the L12 SnNi<sub>3</sub>(111) surface (slab thickness = 6.4 Å) was studied in PBEsol, where its density of states within about 0.2 eV of the Fermi level equals 1.348 states/eV per atom. Pb<sub>2</sub>U (Cmmm) was studied in HLE17, where its density of states within about 0.2 eV of the Fermi level equals 0.879 states/eV per atom, its spin polarisation near the Fermi level equals 41.88 % and its largest spin moment on one atom equals 3.217 μB. The (11-20) surface of HfN (P63/mmc) (4.7 Å film) was studied in HSE06 (remark: doubtful), where its density of states within about 0.2 eV of the Fermi level equals 0.226 states/eV per atom. Within WC, a (100)-oriented slab of Al<sub>2</sub>Ti<sub>2</sub>Hf (roughly 7 angstroms thick, using the ordered phase's crystallographic axes) is found to have a density of states within about 0.2 eV of the Fermi level of 1.242 states/eV per atom. A (10-10)-oriented slab of MoVSi (roughly 12 angstroms thick, using the ordered phase's crystallographic axes) was studied in PBEsol, where its density of states within about 0.2 eV of the Fermi level equals 0.757 states/eV per atom. Within PBEsol, the RhRuSrP<sub>2</sub>(100) surface (I-4m2) (slab thickness = 7.9 Å) is found to have a density of states within about 0.2 eV of the Fermi level of 0.601 states/eV per atom. Within r2SCAN+SOC, the PtRh<sub>2</sub>(001) surface (I4/mmm) (slab thickness = 11.5 Å) is found to have a density of states within about 0.2 eV of the Fermi level of 1.648 states/eV per atom. Ni<sub>2</sub>La<sub>2</sub>Ca (Cmmm) was studied in r2SCAN+rVV10, where its density of states within about 0.2 eV of the Fermi level equals 0.846 states/eV per atom. Within r2SCAN, Y4Rh2Au (R-3m) is found to have a density of states within about 0.2 eV of the Fermi level of 0.583 states/eV per atom. the VNbC(010) surface (Pnma) (slab thickness = 8.9 Å) was studied in PBEsol, where its density of states within about 0.2 eV of the Fermi level equals 0.589 states/eV per atom. the PdSbF<sub>6</sub>(001) surface (Fm-3m) (slab thickness = 4.2 Å) was studied in PBEsol, where its density of states within about 0.2 eV of the Fermi level equals 0.537 states/eV per atom. Within PBEsol, MnRbSe<sub>2</sub> (I-4m2) is found to have a density of states within about 0.2 eV of the Fermi level of 0.451 states/eV per atom, a mean Fermi velocity of 3.197 10⁵ m/s, a spin polarisation near the Fermi level of 99.98 % and a largest spin moment on one atom of 3.651 μB. the TiHf<sub>2</sub>Mg<sub>2</sub>(110) surface (I4/mmm) (slab thickness = 8.5 Å) was studied in r2SCAN, where its density of states within about 0.2 eV of the Fermi level equals 0.951 states/eV per atom. The (110) surface of SrAuAg (Pnma) (4.0 Å film) was studied in SG4, where its density of states within about 0.2 eV of the Fermi level equals 0.276 states/eV per atom. the ScMgS<sub>2</sub>(11-20) surface (R-3m) (slab thickness = 9.0 Å) was studied in mBEEF, where its density of states within about 0.2 eV of the Fermi level equals 0.563 states/eV per atom. the ZnHf<sub>3</sub>O(110) surface (Cmcm) (slab thickness = 6.4 Å) was studied in r2SCAN, where its density of states within about 0.2 eV of the Fermi level equals 0.974 states/eV per atom. Within optPBE-vdW, Sr3Au2Sn2 (C2/m) is found to have a density of states within about 0.2 eV of the Fermi level of 0.465 states/eV per atom. Within HSE06, the PtMoHf<sub>2</sub>Si<sub>2</sub>(010) surface (Pmc2<sub>1</sub>) (slab thickness = 15.4 Å) is found to have a density of states within about 0.2 eV of the Fermi level of 0.524 states/eV per atom. Within r2SCAN, the Bi<sub>4</sub>Hf<sub>5</sub>(001) surface (I4/m) (slab thickness = 3.8 Å) is found to have a density of states within about 0.2 eV of the Fermi level of 1.178 states/eV per atom. the Zn<sub>5</sub>Au(10-10) surface (P-62m) (slab thickness = 4.1 Å) was studied in vdW-DF-C09, where its density of states within about 0.2 eV of the Fermi level equals 0.374 states/eV per atom. Within HSE06, the ZnIrLa(11-20) surface (P-6m2) (slab thickness = 6.5 Å) is found to have a density of states within about 0.2 eV of the Fermi level of 0.355 states/eV per atom. Within vdW-DF2, the SnAu<sub>5</sub>Y<sub>6</sub>(010) surface (Cmmm) (slab thickness = 7.6 Å) is found to have a density of states within about 0.2 eV of the Fermi level of 0.828 states/eV per atom. HfIrSn (F-43m) was studied in PBEsol, where its density of states within about 0.2 eV of the Fermi level equals 1.318 states/eV per atom, its mean Fermi velocity equals 2.618 10⁵ m/s, its shear modulus (Hill average) equals 47.44 GPa, its Young's modulus (Hill average) equals 129.4 GPa, its elastic constant C11 equals 232.3 GPa and its elastic constant C12 equals 122.0 GPa. The (110) surface of Mg2NiCu (Fm-3m) (6.5 Å film) was studied in r2SCAN, where its density of states within about 0.2 eV of the Fermi level equals 0.500 states/eV per atom. A (100) film of NiAu5 (about 13 Å thick ({100} on the underlying tetragonal axes), with Ag for the outermost Au) was studied in MGGAC, where its density of states within about 0.2 eV of the Fermi level equals 0.420 states/eV per atom. Within r2SCAN, the (001) surface of V2PtNi8 (C2/m) (10.8 Å film) is found to have a density of states within about 0.2 eV of the Fermi level of 1.117 states/eV per atom. the Pd<sub>4</sub>WV(110) surface (P4/mmm) (slab thickness = 3.9 Å) was studied in r2SCAN (remark: doubtful), where its density of states within about 0.2 eV of the Fermi level equals 0.915 states/eV per atom. Within PBEsol, a (010)-oriented slab of Pt<sub>2</sub>MoSi<sub>2</sub>Ge (film thickness ~9 Å, plane indexed on the ordered lattice, V replacing the outermost Si atoms) is found to have a density of states within about 0.2 eV of the Fermi level of 0.726 states/eV per atom. the Au<sub>2</sub>RhSc(100) surface (I4/mmm) (slab thickness = 3.9 Å) was studied in LDA (remark: doubtful), where its density of states within about 0.2 eV of the Fermi level equals 0.481 states/eV per atom. Within r2SCAN+rVV10, Ni<sub>3</sub>Co<sub>4</sub> (Immm) is found to have a density of states within about 0.2 eV of the Fermi level of 0.794 states/eV per atom, a spin polarisation near the Fermi level of -66.42 % and a largest spin moment on one atom of 1.990 μB. Within LDA, the ordered InP<sub>0.25</sub>As<sub>0.75</sub>(11-20) surface (R-3m) (slab thickness = 7.9 Å) is found to have a density of states within about 0.2 eV of the Fermi level of 0.435 states/eV per atom. Within r2SCAN+SOC, HfTaN2 (P-3m1) is found to have a density of states within about 0.2 eV of the Fermi level of 0.402 states/eV per atom and a mean Fermi velocity of 4.892 10⁵ m/s.